DFT results

formula, space group, system, method, remark, result
the gas-phase abstraction Sc(Me-amd)3 + H → Sc(CH3NC(CH2)NCH3)(Me-amd)2 + H2, -, "Me-amd: N,N'-dimethylacetamidinate", PBE0-D3(BJ)//ωB97X-D3(BJ), the same calculation in ωB97M-V missed its lab check on activation energies, "activation enthalpy at 298 K (from separated reactants, doublet path) 17.4 kJ/mol"
H/Ge(111) at a coverage of one H on every top-layer Ge atom, -, "etch step (*Ge)GeCl3 + HF(g) → *GeH + GeCl3F(g) (HF breaking the last Ge-Ge back bond), 1.25 nm² supercell", RPBE//r2SCAN+rVV10, not checked against measurements, "adsorption energy before reaction (negative if bound) -0.04 eV; reaction energy (from the separated reactants to the separated products) 0.00 eV; reaction energy (from the separated reactants to the adsorbed products, before desorption) 0.17 eV; desorption energy of the gaseous product -0.18 eV"
Al3YN4, #8, "rhodium dopant on an yttrium site, ordered alloy", DD-RSH-CAM, -, "distance from the Rh atom to its nearest neighbour, N (charge 0) 1.96 Å; displacement of the Rh atom from the lattice site (charge 0) 0.05 Å; distance from the Rh atom to its nearest neighbour, N (charge -1) 2.11 Å; displacement of the Rh atom from the lattice site (charge -1) 0.12 Å; distance from the Rh atom to its nearest neighbour, N (charge -2) 2.09 Å; displacement of the Rh atom from the lattice site (charge -2) 0.34 Å"
phosphorus substituted for nickel at the (111) twin boundary in MnP-structured NiSi, -, solute coverage of one atom per 1.14 nm², PBEsol, not checked against measurements; the cut leaves faces that lie above the crystal's plain ones, Rice-Wang change in the work of separation per solute atom (negative if embrittling) (solute at its most stable site on either fracture surface) -2.45 eV